Calculated properties

ordered Si0.5Ge0.5 (F-43m), Ge recoil, PKA bonded to 4 Si, 144-atom supercell, T = 0 K, recoil about 3° off [111] and 68° from the direction to a bonded neighbor, impact parameter 2.1 Å with the Si atom 4.1 Å ahead, single trajectory at a PKA energy of 13.1 eV
functional: r²SCAN molecular dynamics
kinetic energy of the struck atom (at 60.86 fs): 3.71 eV
kinetic energy of the struck atom (at 89.85 fs): 2.00 eV
kinetic energy of the struck atom (at 134.48 fs): 1.82 eV
kinetic energy of the struck atom (at 199.07 fs): 0.01 eV
kinetic energy of the struck atom (at 298.43 fs): 0.00 eV
kinetic energy of the struck atom (at 442.51 fs): 0.01 eV

magnesium monoxide (Fm-3m), O recoil, PKA coordinated by 6 Mg, 184-atom supercell, 0 K, recoil direction [-0.38 0.53 1], 33° from the direction to a bonded neighbor, impact parameter 1.1 Å with the Mg atom 1.8 Å ahead, single trajectory, PKA energy 35.7 eV
functional: r²SCAN molecular dynamics
kinetic energy of the struck atom (at 28.38 fs): 2.30 eV
kinetic energy of the struck atom (at 42.57 fs): 0.98 eV
kinetic energy of the struck atom (at 62.66 fs): 0.53 eV
kinetic energy of the struck atom (at 93.98 fs): 1.00 eV
kinetic energy of the struck atom (at 140.87 fs): 0.63 eV
kinetic energy of the struck atom (at 209.51 fs): 0.14 eV

trisilicon tetranitride, N recoil, β-Si3N4 type, PKA site: off 3-fold axes, CN = 3 (Si), cell: 182 atoms, 0 K, recoil angle to a neighbor→PKA bond vector ≈ 3°, to a PKA→neighbor bond vector = 54°, to c = 93°, impact parameter b = 0.2 Å for N at 4.2 Å along the recoil direction, E_PKA = 20.6 eV, one trajectory
functional: r²SCAN molecular dynamics
kinetic energy of the struck atom (at 2.72 fs): 17.66 eV
kinetic energy of the struck atom (at 3.44 fs): 16.37 eV
kinetic energy of the struck atom (at 5.79 fs): 12.44 eV
kinetic energy of the struck atom (at 8.5 fs): 9.38 eV
kinetic energy of the struck atom (at 11.61 fs): 7.14 eV
kinetic energy of the struck atom (at 17.96 fs): 3.58 eV

carborundum (F-43m), C recoil, PKA coordinated by 4 Si, 184-atom supercell, 0 K, recoil about 3° off [110] and 33° from the direction to a bonded neighbor, impact parameter 0.2 Å with the C atom 3.1 Å ahead, single trajectory, PKA energy 24.8 eV
functional: r²SCAN molecular dynamics
kinetic energy of the struck atom (at 2.25 fs): 21.97 eV
kinetic energy of the struck atom (at 3.39 fs): 18.33 eV
kinetic energy of the struck atom (at 5.19 fs): 12.72 eV
kinetic energy of the struck atom (at 7.29 fs): 11.90 eV
kinetic energy of the struck atom (at 11.31 fs): 9.74 eV
kinetic energy of the struck atom (at 16.66 fs): 5.42 eV

silicon(IV) oxide, O recoil, α-quartz structure, PKA coordinated by 2 Si, 180-atom supercell, T = 0 K, recoil direction ~3° from [11-20] and 22° from the direction to a bonded neighbor, impact parameter 0.3 Å to the O atom 4.9 Å ahead, single trajectory at a PKA energy of 39.1 eV
functional: r²SCAN molecular dynamics
kinetic energy of the struck atom (at 314.23 fs): 0.10 eV
kinetic energy of the struck atom (at 468.65 fs): 0.16 eV

C (Fd-3m), recoiling C atom, bonded to 4 C, 184-atom cell at 0 K, kicked about 3° off [-1-1-1], 69° from pointing at a bonded neighbour, on a line that passes 0.2 Å from the C atom 4.6 Å ahead, one trajectory after a recoil of 32.6 eV
functional: r²SCAN molecular dynamics
kinetic energy of the struck atom (at 2.46 fs): 28.01 eV
kinetic energy of the struck atom (at 3.47 fs): 24.93 eV
kinetic energy of the struck atom (at 5.06 fs): 19.72 eV
kinetic energy of the struck atom (at 7.44 fs): 12.29 eV
kinetic energy of the struck atom (at 11.22 fs): 5.18 eV
kinetic energy of the struck atom (at 16.89 fs): 2.46 eV

aluminum(III) oxide, Al recoil, corundum lattice, 190-atom box at 0 K, 88.7 eV transferred to an atom with 6 bonds to O, knock-on direction roughly 3° from [10-10], 37° from heading straight at a bonded atom, Al atom 2.7 Å ahead lying 0.6 Å off the initial line of flight, single simulation
functional: r²SCAN molecular dynamics
kinetic energy of the struck atom (at 36.94 fs): 0.56 eV
kinetic energy of the struck atom (at 55.06 fs): 1.31 eV
kinetic energy of the struck atom (at 80.71 fs): 0.74 eV
kinetic energy of the struck atom (at 120.88 fs): 0.57 eV
kinetic energy of the struck atom (at 183.01 fs): 0.37 eV
kinetic energy of the struck atom (at 272.68 fs): 0.11 eV

AlN (P63mc), recoiling N atom, wurtzite structure, bonded to 4 Al, 192-atom cell at 0 K, kicked along [0.45 -1 0.55 0.56], 32° from pointing at a bonded neighbour, on a line that passes 1.0 Å from the Al atom 1.6 Å ahead, one trajectory after a recoil of 22.6 eV
functional: r²SCAN molecular dynamics
kinetic energy of the struck atom (at 2.55 fs): 19.98 eV
kinetic energy of the struck atom (at 3.84 fs): 16.51 eV
kinetic energy of the struck atom (at 5.17 fs): 12.51 eV
kinetic energy of the struck atom (at 8.28 fs): 9.45 eV
kinetic energy of the struck atom (at 12.12 fs): 6.97 eV
kinetic energy of the struck atom (at 17.6 fs): 3.77 eV

Ge (Fd-3m), recoiling Ge atom, bonded to 4 Ge, 144-atom cell at 0 K, kicked about 3° off [-1-1-1], 69° from pointing at a bonded neighbour, on a line that passes 2.1 Å from the Ge atom 4.2 Å ahead, one trajectory after a recoil of 9.95 eV
functional: r²SCAN molecular dynamics
kinetic energy of the struck atom (at 59.17 fs): 3.48 eV
kinetic energy of the struck atom (at 91.11 fs): 1.20 eV
kinetic energy of the struck atom (at 134.47 fs): 0.27 eV
kinetic energy of the struck atom (at 201.97 fs): 0.55 eV
kinetic energy of the struck atom (at 299.47 fs): 0.02 eV
kinetic energy of the struck atom (at 449.47 fs): 0.07 eV

elemental silicon (Fd-3m), Si recoil, PKA coordinated by 4 Si, 144-atom supercell, 0 K, recoil direction [1 0.28 0.54], 26° from the direction to a bonded neighbor, impact parameter 1.0 Å with the Si atom 2.1 Å ahead, single trajectory, PKA energy 20.6 eV
functional: r²SCAN molecular dynamics
kinetic energy of the struck atom (at 3.82 fs): 18.85 eV
kinetic energy of the struck atom (at 4.8 fs): 17.72 eV
kinetic energy of the struck atom (at 8.02 fs): 12.46 eV
kinetic energy of the struck atom (at 12.01 fs): 7.71 eV
kinetic energy of the struck atom (at 16.74 fs): 6.90 eV
kinetic energy of the struck atom (at 24.54 fs): 5.72 eV

WS2, recoiling S atom, 2H polytype, bonded to 3 W, 150-atom cell at 0 K, at r2SCAN+rVV10's lattice, kicked about 3° off the line of one of its bonds, towards that neighbour, 3° from pointing at a bonded neighbour, 47° from the c axis, on a line that passes 0.1 Å from the W atom 2.4 Å ahead, one trajectory after a recoil of 17.2 eV
functional: r²SCAN molecular dynamics
kinetic energy of the struck atom (at 39.31 fs): 6.69 eV
kinetic energy of the struck atom (at 58.34 fs): 2.87 eV
kinetic energy of the struck atom (at 87.39 fs): 0.69 eV
kinetic energy of the struck atom (at 135.16 fs): 0.76 eV
kinetic energy of the struck atom (at 201.01 fs): 0.44 eV
kinetic energy of the struck atom (at 296.56 fs): 0.05 eV

gallium monoarsenide (F-43m), As recoil, primary knock-on atom with 4 bonds to Ga, initial kinetic energy 24.8 eV, directed along [-0.08 -1 -0.75], 33° from head-on with a bonded neighbor, aimed 0.6 Å wide of the As atom 4.0 Å ahead, one 144-atom simulation at 0 K
functional: r²SCAN molecular dynamics
kinetic energy of the struck atom (at 59.69 fs): 3.86 eV
kinetic energy of the struck atom (at 89.91 fs): 1.44 eV
kinetic energy of the struck atom (at 136.77 fs): 0.90 eV
kinetic energy of the struck atom (at 200.53 fs): 0.82 eV
kinetic energy of the struck atom (at 301.92 fs): 0.17 eV
kinetic energy of the struck atom (at 452.62 fs): 1.04 eV

hafnium(IV) oxide, O recoil, monoclinic baddeleyite structure, axes a < b < c, β = 99°, bonded to 4 Hf, 192-atom cell at 0 K, kicked along [-1 0.34 0.28], 20° from pointing at a bonded neighbour, on a line that passes 0.7 Å from the Hf atom 2.0 Å ahead, one trajectory after a recoil of 29.7 eV
functional: r²SCAN molecular dynamics
remark: the pseudopotentials are a few % off in the closest collision
kinetic energy of the struck atom (at 311.86 fs): 0.19 eV
kinetic energy of the struck atom (at 469.35 fs): 0.02 eV
kinetic energy of the struck atom (at 701.85 fs): 0.01 eV

Si2N2O, recoiling N atom, sinoite structure, axes c < b < a, bonded to 3 Si, 200-atom cell at 0 K, kicked along [0.34 0.45 -1], 51° from pointing at a bonded neighbour, on a line that passes 1.3 Å from the Si atom 1.1 Å ahead, one trajectory after a recoil of 17.2 eV
functional: r²SCAN molecular dynamics
kinetic energy of the struck atom (at 26.46 fs): 1.53 eV
kinetic energy of the struck atom (at 40.92 fs): 0.48 eV
kinetic energy of the struck atom (at 58.09 fs): 0.38 eV
kinetic energy of the struck atom (at 89.67 fs): 0.51 eV
kinetic energy of the struck atom (at 130.79 fs): 0.35 eV
kinetic energy of the struck atom (at 196.26 fs): 0.09 eV